Simulation summary

At the PBEsol level, Cu3 S4 in Fd3̄m shows a density of states within about 0.4 eV of the Fermi energy of 0.773 states/eV per atom. According to PBE, Co3 Ni1 Si8 in C2/m ((100) plane strained biaxially by +3%, remaining dimensions unchanged) has a density of states within about 0.4 eV of the Fermi energy of 0.325 states/eV per atom, an E_strained − E_unstrained of 27.34 meV atom⁻¹ and an average in-plane normal stress (+ tensile, − compressive) of 10.24 GPa. At the PBEsol level, I3 La5 Si5 in C2/m ((001) in-plane biaxial strain of -3%) shows a density of states within about 0.4 eV of the Fermi energy of 0.373 states/eV per atom, an E_strained − E_unstrained of 12.98 meV atom⁻¹ and an average in-plane normal stress (+ tensile, − compressive) of -2.511 GPa. At the r²SCAN level, Nb3 O8 Ta1 in Cmmm (sheared by +3.6% between the [010] and [100] axes) shows a density of states within about 0.4 eV of the Fermi energy of 0.345 states/eV per atom, an E_strained − E_unstrained of 2.187 meV atom⁻¹ and a shear stress σ_s of 1.665 GPa. At the PBEsol level, Ge1 Si3 W2 in Cmmm shows a density of states within about 0.4 eV of the Fermi energy of 0.161 states/eV per atom. At the LDA level, Al1 B3 In2 N6 in P3m1 shows a density of states within about 0.4 eV of the Fermi energy of 0.368 states/eV per atom. According to PBE+D3(BJ), Mo3 S4 Se4 V1 in P3m1 has a density of states within about 0.4 eV of the Fermi energy of 0.145 states/eV per atom, a spin polarization ratio near the Fermi energy of -19.02 % and a max. atomic spin moment m_s of 0.768 Bohr magnetons. At the PBE level, ZrTi4V2N7 in R3m (+2% biaxial strain in the (0001) plane, other dimensions held) shows a density of states within about 0.4 eV of the Fermi energy of 0.578 states/eV per atom and an average in-plane normal stress (+ tensile, − compressive) of 11.72 GPa. According to rVV10, Al2 Cl1 N1 in P3m1 (under 8 GPa pressure) (remark: doubtful) has a density of states within about 0.4 eV of the Fermi energy of 0.164 states/eV per atom. According to r2SCAN+D3(BJ), Hf1 Ta2 Te8 Zr1 in P2/m has a density of states within about 0.4 eV of the Fermi energy of 0.425 states/eV per atom. At the r²SCAN level, Nb1 S3 Se2 Ta2 Te3 W1 in P3m1 ((0001) plane strained biaxially by -3%, remaining dimensions unchanged) shows a density of states within about 0.4 eV of the Fermi energy of 0.656 states/eV per atom. According to PBE, Au1 Te2 V1 in P3̄m1 (remark: not the ground state) has a density of states within about 0.4 eV of the Fermi energy of 0.764 states/eV per atom and a max. atomic spin moment m_s of 2.095 Bohr magnetons. According to LDA, Nb1 Se2 Te2 Y1 in P6̄m2 has a density of states within about 0.4 eV of the Fermi energy of 0.853 states/eV per atom. At the r²SCAN level, Bi1 Mg14 Si1 in Amm2 shows a density of states within about 0.4 eV of the Fermi energy of 0.388 states/eV per atom. According to r²SCAN, C2 N2 Nb3 Zr1 in P3m1 has a density of states within about 0.4 eV of the Fermi energy of 0.349 states/eV per atom. According to AM05, Ru2PtNiGe4 in Pm (+1% uniaxial strain along [100]) has a density of states within about 0.4 eV of the Fermi energy of 0.435 states/eV per atom. At the PBE level, Al3 As1 In3 P3 Sb2 in Pmm2 shows a density of states within about 0.4 eV of the Fermi energy of 0.042 states/eV per atom. According to r²SCAN, Ge1 Ni1 Pd1 Si1 in Pm (under 3 GPa pressure) has a density of states within about 0.4 eV of the Fermi energy of 0.264 states/eV per atom. At the PBE level, Nb3 Se4 Te4 V1 in P3m1 ((101̄0) in-plane biaxial strain of +3%) (remark: doubtful) shows a density of states within about 0.4 eV of the Fermi energy of 0.706 states/eV per atom and a spin polarization ratio near the Fermi energy of -3.20 %. At the LDA level, Cu3 O2 Se1 in P6̄m2 (remark: doubtful) shows a density of states within about 0.4 eV of the Fermi energy of 0.510 states/eV per atom. According to BLYP, Sc3HfRu8 in R3m has a density of states within about 0.4 eV of the Fermi energy of 1.045 states/eV per atom. At the TPSS level, C6 Ta4 Ti1 W1 in P3m1 shows a density of states within about 0.4 eV of the Fermi energy of 0.323 states/eV per atom. At the r²SCAN level, B3 Fe2 Ni1 in Cmcm ((001) in-plane biaxial strain of -4.5%) shows a density of states within about 0.4 eV of the Fermi energy of 0.381 states/eV per atom, a spin polarization ratio near the Fermi energy of -7.46 % and a max. atomic spin moment m_s of 0.841 Bohr magnetons. According to PBE+D3(BJ), La3Sn4 in Cmcm has a density of states within about 0.4 eV of the Fermi energy of 0.495 states/eV per atom. According to r²SCAN, Ru5Cu2Al7 in P4/mmm (+1.6% biaxial strain in the (001) plane) (remark: doubtful: the average over energy may be far from the value at the Fermi level itself, and can even change the other way) has a density of states within about 0.4 eV of the Fermi energy of 0.440 states/eV per atom. At the PBE level, Al2 Nb3 Rh6 Ti1 in P3̄m1 shows a density of states within about 0.4 eV of the Fermi energy of 0.812 states/eV per atom. At the vdW-DF-cx level, Re3SnS4Se4 in Pmm2 shows a density of states within about 0.4 eV of the Fermi energy of 0.359 states/eV per atom. According to GFN1-xTB (tight binding), Li1 Se4 Ti2 in Fd3̄m has a density of states within about 0.4 eV of the Fermi energy of 1.020 states/eV per atom, a modulus of rigidity (Hill average) of 23.42 GPa, a Young's modulus (Voigt–Reuss–Hill average) of 60.95 GPa, a C11 of 74.48 GPa, a C12 of 39.42 GPa and a C44 of 28.43 GPa. According to r²SCAN, Fe3 Mn1 Ni12 in P4/mmm has a density of states within about 0.4 eV of the Fermi energy of 0.528 states/eV per atom, a spin polarization ratio near the Fermi energy of -45.36 % and a max. atomic spin moment m_s of 3.520 Bohr magnetons. At the WC level, Hf1 Mo1 N2 in P3m1 shows a density of states within about 0.4 eV of the Fermi energy of 0.393 states/eV per atom. According to PBE, N6 Nb5 in P6₃/mcm ((101̄0) in-plane biaxial strain of -0.8%) (remark: doubtful) has a density of states within about 0.4 eV of the Fermi energy of 0.290 states/eV per atom. At the PBEsol level, Ge2 S3 Te1 in Ima2 shows a density of states within about 0.4 eV of the Fermi energy of 0.343 states/eV per atom.